{"compound": "alpha-BeO", "system": "iron at an interstitial site", "method": "r²SCAN", "remark": "a lower state may be missing", "Fe local moment for q = +1 (PAW sphere) [μ_B]": 2.86, "Fe local moment for q = 0 (PAW sphere) [μ_B]": 2.13}